At the r2SCAN meta-GGA level, the As_S defect in SnCu2SSe2 (space group Cm, monoclinic) (1 in 6) shows a calculated gap between filled and empty levels of 0.000 eV.

At the rVV10 level, a freestanding sheet of alpha-ZrNCl (space group Pmmn, orthorhombic) (1 layer) shows a cleavage energy of 0.3 J/m2.

At the r2SCAN+SOC level, the (10-10) surface of Ir3Mg2Sb (space group P-3m1, trigonal) (15.3 Å film) shows a density of states within about 0.2 eV of the Fermi level of 0.344 states/eV per atom.

According to DFT (PBEsol), Zn8Au3AgTi4 (space group I4/mmm, tetragonal) has a density of 9.616 g/cm³, a mean distance to the nearest neighbour of 2.763 Å, a lattice constant a of 7.848 Å, a lattice constant c of 7.926 Å, a mean distance from Au to its 12 nearest neighbours of 2.784 Å and a mean distance from Ag to its 12 nearest neighbours of 2.783 Å.

At the r2SCAN meta-GGA level, the (11-20) surface of Nb4GeC2Sb (space group P-6m2, hexagonal) (6.5 Å film) shows a calculated band gap of 0.0 eV.

According to HSE06 hybrid DFT, a neutral Ge vacancy (site 2 of 7) in Ge7Si4C (space group Cm) (36-atom cell) has a density of states within about 0.4 eV of the Fermi level of 0.100 states/eV per atom.

At the SG4 level, the Pt_Pd defect in Cu9Pd2Rh (space group P4/mmm, tetragonal) (1 in 8) (remark: doubtful: it includes the strain energy of another functional's geometry) shows a substitution energy of -0.2 eV.

At the HSE06 hybrid DFT level, the V_Ni⁰ defect (site 1 of 3) in Ni8PdPt6 (space group C2/m, monoclinic) (30-atom cell, from the pure elements) (remark: doubtful: it includes the strain energy of another functional's geometry) shows a defect formation energy of 1.5 eV.

According to r2SCAN+D3(BJ), the (100) surface of Hg5SeTe4 (space group I-4, tetragonal) (20.3 Å film) has an electron affinity of 4.6 eV.

According to r2SCAN-L, a (100) film of CaPt2Ga2 (about 8 Å thick (on the ordered crystal's own axes)) has a work function of 3.8 eV.

According to HSE06 hybrid DFT, PdYAs2 (space group P4/nmm, tetragonal) has a calculated band gap of 0.0 eV.

According to r2SCAN meta-GGA, the (010) surface of CaBaSi (space group Pnma, orthorhombic) (10.0 Å film) has an ionization energy of 2.6 eV.

According to OFR2, the B_C defect in Ti4SiC2S (space group P-6m2, hexagonal) (1 in 8) has a density of states within about 0.4 eV of the Fermi level of 0.363 states/eV per atom.

At the r2SCAN meta-GGA level, the V_Pd⁰ defect (12-fold site) in Pd3SrP (space group C2/m, monoclinic) (30-atom cell) shows a largest shift of a host atom of 0.181 Å.

According to r2SCAN+D3(BJ)-ATM, the (10-10) surface of MgVN2 (space group R-3m) (5.8 Å film) has a net moment of 0.2 μB/atom.

According to HSE06 hybrid DFT, the V_Sn⁰ defect in SnMg2SiN4 (space group P222_1, orthorhombic) (32-atom cell, from the pure elements) has a defect formation energy of 7.4 eV.

According to HSE06 hybrid DFT, the (11-20) surface of TlMnSbI6 (space group P312) (3.8 Å film) has an electron affinity of 4.1 eV.

According to r2SCAN meta-GGA, S substituting for I in a sheet of SrHI (1 in 8) (remark: doubtful: two programs disagree under PBEsol) has a largest spin moment on one atom of 0.674 μB.

At the r2SCAN+D3(BJ)-ATM level, the Ge_Si defect (site 1 of 2) in MoSi7C8 (space group I-4m2, tetragonal) (1 in 14) shows a density of states within about 0.4 eV of the Fermi level of 0.071 states/eV per atom, a spin polarisation near the Fermi level of 49.37 %, a net spin moment of the cell of 3.954 μB and a largest spin moment on one atom of 1.092 μB.

At the rev-vdW-DF2 level, GaAlIn6Ba (space group P4mm, tetragonal) (remark: doubtful: it includes the strain energy of another functional's geometry) shows an energy of formation of -0.1 eV/atom.

According to HSE06 hybrid DFT, a neutral F interstitial in TaW4S9Te (space group R3m) (45-atom cell, from the pure elements) (remark: doubtful: it includes the strain energy of another functional's geometry) has a defect formation energy of 0.2 eV.

At the rev-vdW-DF2 level, BaSrTl4S4 (space group P2/m) shows a hole mass (harmonic mean over directions) of 0.366 m_e and an energy of mixing from BaTl2S2 and SrTl2S2 in the R-3m structure of 4.887 meV/atom.

According to DFT (PBEsol), the (100) surface of Au2Pd6Zr (space group C2/m, monoclinic) (12.6 Å film) has a work function of 4.9 eV.

According to PET-OMat-S (machine-learned potential), VTaSi (space group Pnma, orthorhombic) has a shear modulus (Hill average) of 122.2 GPa, a Young's modulus (Hill average) of 304.1 GPa, a Poisson's ratio (Hill average) of 0.244, a longitudinal speed of sound in a polycrystal of 6.074 km/s, a transverse speed of sound in a polycrystal of 3.536 km/s and an elastic Debye temperature of 476.6 K.